| compound | space group | system | functional | remark | theoretical bandgap energy [eV] |
|---|---|---|---|---|---|
| BBaCuSe3 | C2/m | - | hybrid DFT (HSE06) | - | 1.8 |
| FrLuSe2 | - | (11-20) film, about 8 Å thick (on the ordered crystal's own axes) | BEEF-vdW | - | 1.9 |
| In2Se | P-3m1 | (10-11) slab, 8.9 Å film | r2SCAN+rVV10 | - | 0.0 |
| ilmenite-type GeO3Zn | - | (10-11) slab, 4.1 Å film | DFT-PBEsol | - | 2.2 |
| PdV | P4/nmm | - | HISS | - | 0.0 |
| Hf3S4Se6Ti2 | Cm | 2D form, 1 layer | HSE06+D3(BJ) | - | 0.9 |
| AuCu3Pd | Cm | - | DFT (LDA) | - | 0.0 |
| CoNiZr2 | P21/m | - | HISS | - | 0.0 |
| AlCr2 | P-3m1 | (10-10) slab, 10.5 Å film | DFT-PBEsol | - | 0.0 |
| Ir4Mn | I4/m | (001) slab, 3.8 Å film | hybrid DFT (HSE06) | not the ground state | 0.0 |
| AlNTi3 | R-3m | - | hybrid DFT (HSE06) | - | 0.0 |
| NbPdTi2 | P4/mmm | (110) slab, 9.0 Å film | hybrid DFT (HSE06) | - | 0.0 |
| Mn5Ta4V | P4/mmm | (101) slab, 8.8 Å film | DFT (r2SCAN) | - | 0.0 |
| CoMgZr | Cmcm | - | DFT-PBEsol | - | 0.0 |
| Ga2InP3 | C2 | (100) slab, 17.7 Å film | hybrid DFT (HSE06) | - | 1.9 |
| Ti4GeSi | P4/mcc | - | hybrid DFT (HSE06) | - | 0.0 |